optPBE-vdW run on cubic Laves phase LaNi2 finished: DOS within ~0.2 eV of E_F = 0.611 states/eV per atom, Hill-averaged shear modulus G_H = 27.17 GPa, E_Hill = 74.64 GPa, elastic constant C11 = 128.5 GPa, elastic constant C12 = 83.37 GPa, elastic constant C44 = 30.77 GPa
rigid-ion Morse (force field) run on Ba2SnGeO6 in #123, +1.2% biaxial strain in the (001) plane finished: cell volume per atom = 13.2 Å3/atom
HSEsol+SOC run on Nb2TiWC4 in #156 finished: cell volume per atom = 12.3 Å3/atom
HSE06 run on Cu2ZnSnS2Se2 in #1, P1 order with 50% unlike pairs finished: calculated E_g = 0.79 eV
r2SCAN run on NiPtCuAl5 in #99 finished: DOS within ~0.2 eV of E_F = 0.321 states/eV per atom
DD-r2SCANH run on AuS2Cl in #20, on the lattice of AuS2Br finished: calculated minimum direct band gap = 2.210 eV
WC run on W5Mo7 in P2/m, +2% biaxial strain in the (001) plane finished: calculated E_g = 0.00 eV
r2SCAN run on Mg2CdZnO4 in #156, +1.2% biaxial strain in the (0001) plane finished: lowest zone-center optical phonon frequency (negative if imaginary) = 53.53 cm^-1